{"formula": "zinc-blende Ge0.5Si0.5", "case": "germanium-site iodine", "xc": "hybrid DFT (HSE06)", "remark": "a charge may not be stable", "transition level ε(+1/0) measured from the VBM [eV]": 0.90, "transition level ε(+1/0) measured down from the CBM [eV]": 0.20, "transition level ε(0/-1) measured from the VBM [eV]": 1.02, "transition level ε(0/-1) measured down from the CBM [eV]": 0.07}
{"formula": "hexagonal gallium(III) nitride", "case": "carbon interstitial", "xc": "hybrid DFT (HSE06)", "remark": "a lower state may be missing; the host's gap may be too narrow; this method missed its lab check", "transition level ε(0/-1) measured from the VBM [eV]": 2.99, "transition level ε(0/-1) measured down from the CBM [eV]": 0.22}
{"formula": "substitutional Sb on the Sn site in a freestanding puckered SnSe monolayer", "xc": "hybrid DFT (HSE06)", "remark": "such values missed their lab check", "transition level ε(+1/-1) measured from the VBM [eV]": 1.02, "transition level ε(+1/-1) measured down from the CBM [eV]": 0.58, "position of the +1/-1 defect transition level relative to E_vac [eV]": -3.75}
{"formula": "Cu substituting for Se in free-standing monolayer 2H-MoSe2", "xc": "hybrid DFT (HSE06)", "remark": "such values missed their lab check", "transition level ε(+1/0) measured from the VBM [eV]": 0.54, "transition level ε(+1/0) measured down from the CBM [eV]": 1.43, "position of the +1/0 defect transition level relative to E_vac [eV]": -5.18, "transition level ε(0/-1) measured from the VBM [eV]": 1.37, "transition level ε(0/-1) measured down from the CBM [eV]": 0.60, "position of the 0/-1 defect transition level relative to E_vac [eV]": -4.35}
{"formula": "zinc-blende GaAs", "sg": "F-43m", "case": "Ti on Ga's site, net spin 0 μB at charge +1 and 1 μB at charge 0", "observed": "GaAs (F-43m): defect level above the valence band = 0.6 eV (for Ti, donor, Ti3+/Ti4+, Ga site, capacitance spectroscopy), defect level below the conduction band = 1 eV (for Ti, donor, substitutional, DLTS and capacitance transient)", "xc": "hybrid DFT (HSE06)", "transition level ε(+1/0) measured from the VBM [eV]": 0.29, "transition level ε(+1/0) measured down from the CBM [eV]": 1.06}
{"formula": "isolated K adatom on an unsupported 1T-HfS2 monolayer", "xc": "dielectric-dependent range-separated hybrid r2SCAN", "remark": "a shallow level, mostly set by the cell's size; depends on the cell's size; such values missed their lab check", "transition level ε(+1/0) measured from the VBM [eV]": 2.39, "transition level ε(+1/0) measured down from the CBM [eV]": 0.67, "position of the +1/0 defect transition level relative to E_vac [eV]": -5.11}
{"formula": "β-Si3N4", "sg": "P63/m", "case": "Be on Si's site", "xc": "hybrid DFT (HSE06)", "remark": "the host's gap may be too narrow", "transition level ε(0/-1) measured from the VBM [eV]": 0.68, "transition level ε(0/-1) measured down from the CBM [eV]": 5.09, "transition level ε(-1/-2) measured from the VBM [eV]": 1.55, "transition level ε(-1/-2) measured down from the CBM [eV]": 4.21}
{"formula": "rhombohedral barium titanium oxide", "sg": "#160", "case": "titanium-site lanthanum", "xc": "r2SCAN with HSE06 band edges + a polaron self-interaction correction", "remark": "less sure for a partly filled d or f shell; the host's gap is unsure; this method missed its lab check", "transition level ε(0/-1) measured from the VBM [eV]": 0.55, "transition level ε(0/-1) measured down from the CBM [eV]": 3.41}